Calculated properties

When tetragonal AuAlBi in P4/nmm is calculated with DFT-r2SCAN, the plasma frequency is 6.99 eV, the root mean square (RMS) electron velocity on the Fermi surface is 10.9 ×10⁵ m/s, the ρ·λ is 11.4 ×10⁻¹⁶ Ω m², the minimum plasma frequency is 6.25 eV, the highest plasma frequency ωp in any direction is 7.34 eV and the resistivity–mean free path product along the best axis is 10.7 ×10⁻¹⁶ Ω m².
We ran DFT-r2SCAN on orthorhombic Pd4Ge in Cmmm and found that its plasma frequency is 5.21 eV, its root mean square (RMS) electron velocity on the Fermi surface is 6.66 ×10⁵ m/s, its ρ·λ is 12.5 ×10⁻¹⁶ Ω m², its minimum plasma frequency is 4.54 eV, its highest plasma frequency ωp in any direction is 5.73 eV and its resistivity–mean free path product along the best axis is 10.7 ×10⁻¹⁶ Ω m².
We ran DFT-r2SCAN on orthorhombic Hf2Zn2Al in Cmmm and found that its plasma frequency is 3.56 eV, its root mean square (RMS) electron velocity on the Fermi surface is 4.30 ×10⁵ m/s, its ρ·λ is 18.0 ×10⁻¹⁶ Ω m², its minimum plasma frequency is 2.90 eV, its highest plasma frequency ωp in any direction is 4.44 eV and its resistivity–mean free path product along the best axis is 11.9 ×10⁻¹⁶ Ω m².
When ScZrRhZn in F-43m is calculated with DFT-r2SCAN, the plasma frequency is 3.50 eV, the root mean square (RMS) electron velocity on the Fermi surface is 3.50 ×10⁵ m/s and the ρ·λ is 15.5 ×10⁻¹⁶ Ω m².